Computed values

Calculations on a (131)-oriented Th$_5$Be$_4$Ga$_2$Ge$_2$Si$_3$ surface (Cmcm, No. 63) with DFT (r2SCAN) yield a surface energy σ of 1.34 J m⁻². Calculations on the (110) surface of YNbRu2 (Fm-3m) with DFT (r2SCAN) yield a surface energy σ of 1.84 J m⁻². With r2SCAN+rVV10, we obtain for a (213)-oriented LiCuI$_2$ surface (I$\bar{4}$2d, No. 122) a surface energy σ of 0.29 J m⁻². Calculations on the (111) surface of Pb4Ru4O13 (F-43m) with r2SCAN+rVV10 yield a surface energy σ of 1.11 J m⁻². With DFT (r2SCAN), we obtain for a (2$\bar{1}$$\bar{1}$2)-oriented InSiAsO$_6$ surface (P$\bar{3}$1c, No. 163) a surface energy σ of 1.52 J m⁻². With DFT (r2SCAN), we obtain for a (201)-oriented Sc$_3$Zr$_4$Ir$_4$Cu$_3$Sn$_3$Sb$_4$ surface (C2, No. 5) (remark: may be polar) a surface energy σ of 1.71 J m⁻². With DFT (r2SCAN), we obtain for the (001) surface of K2Ge2SiO7 (P21) a surface energy σ of 0.50 J m⁻². Calculations on the (010) face of K$_2$(NO$_2$)(NO$_3$) (Pmn2$_1$, No. 31) with DFT (r2SCAN) yield a surface energy σ of 0.18 J m⁻². With DFT (r2SCAN), we obtain for a (102)-oriented Ti$_2$TcBe surface (P4/mmm, No. 123) a surface energy σ of 2.51 J m⁻². Calculations on a (001)-oriented W$_2$GaGeSi$_2$ surface (Aem2, No. 39) with DFT (r2SCAN) yield a surface energy σ of 1.97 J m⁻². Calculations on a (01$\bar{1}$8)-oriented Mn$_3$Co$_2$As$_5$ surface (R$\bar{3}$m, No. 166) with DFT (r2SCAN) yield a surface energy σ of 0.94 J m⁻². With DFT (r2SCAN), we obtain for a (102)-oriented RbAg$_7$Bi$_8$F$_{32}$ surface (P4/mmm, No. 123) a surface energy σ of 0.38 J m⁻². Calculations on the (110) surface of Nb2V2N5 (I41/a) with DFT (r2SCAN) yield a surface energy σ of 1.35 J m⁻². Calculations on a (11$\bar{2}$0)-oriented Cu$_3$S$_4$ surface (P6$_3$/m, No. 176) with DFT (r2SCAN) yield a surface energy σ of 0.06 J m⁻². With DFT (r2SCAN), we obtain for a (111)-oriented anti-bixbyite triberyllium dinitride surface a surface energy σ of 1.37 J m⁻². With DFT (r2SCAN), we obtain for a (101)-oriented PrNi$_2$As$_2$ surface (P4/nmm, No. 129) (nonmagnetic calculation) a surface energy σ of 1.12 J m⁻². With DFT (r2SCAN), we obtain for a (310)-oriented BeGa$_2$SiN$_4$ surface (Pna2$_1$, No. 33) a surface energy σ of 1.86 J m⁻². With DFT (r2SCAN), we obtain for a (101)-oriented TiBe$_8$Ge$_7$P$_{16}$ surface (P$\bar{4}$, No. 81) (remark: may be polar) a surface energy σ of 1.26 J m⁻². With DFT (r2SCAN), we obtain for a (10$\bar{1}$1)-oriented Ti$_6$NbV$_7$S$_{26}$ surface (P$\bar{3}$, No. 147) a surface energy σ of 0.37 J m⁻². With DFT (r2SCAN), we obtain for a (105)-oriented Ac$_3$GeSe$_2$ surface (Immm, No. 71) a surface energy σ of 0.64 J m⁻². Calculations on a (100)-oriented Sc$_6$Ta$_2$C$_7$ surface (P4$_3$32, No. 212) with DFT (r2SCAN) yield a surface energy σ of 1.44 J m⁻². With DFT (r2SCAN), we obtain for a (01$\bar{1}$1)-oriented BeAl$_2$C$_2$ surface (P$\bar{3}$m1, No. 164) a surface energy σ of 2.01 J m⁻². Calculations on the (10-10) surface of HoScOs4 (P63mc) with DFT (r2SCAN) yield a surface energy σ of 2.47 J m⁻². Calculations on a (310)-oriented Au$_4$HgSb$_{12}$ surface (Im$\bar{3}$, No. 204) with DFT (r2SCAN) yield a surface energy σ of 0.37 J m⁻². Calculations on a (0001)-oriented PtBiSb surface (P3m1, No. 156) with r2SCAN+D4 yield a surface energy σ of 0.41 J m⁻². With DFT (r2SCAN), we obtain for the (0001) surface of hexagonal Co2Ge (P63/mmc) (another cut) (remark: perhaps lowered by a distortion) a surface energy σ of 1.18 J m⁻². Calculations on the (110) surface of Zr8ZnAl5 (Cmmm) with DFT (r2SCAN) yield a surface energy σ of 1.95 J m⁻². Calculations on a (210)-oriented LuSc$_2$WRu$_4$ surface (P4/mmm, No. 123) with DFT (r2SCAN) yield a surface energy σ of 2.45 J m⁻². Calculations on the (12-1) surface of Rb4Cd2WO2F10 (Pm) with r2SCAN+rVV10 yield a surface energy σ of 0.31 J m⁻². With DFT (r2SCAN), we obtain for a (101)-oriented Mn$_3$NiSb$_3$ surface (Pnma, No. 62) a surface energy σ of 0.78 J m⁻². Calculations on a (0001)-oriented Ti$_9$O$_2$N$_8$ surface (R$\bar{3}$m, No. 166) with DFT (PBEsol) yield a surface energy σ of 0.01 J m⁻². With DFT (r2SCAN), we obtain for a (110)-oriented NbNi$_6$Ga surface (Pm$\bar{3}$m, No. 221) (nonmagnetic calculation) a surface energy σ of 2.59 J m⁻².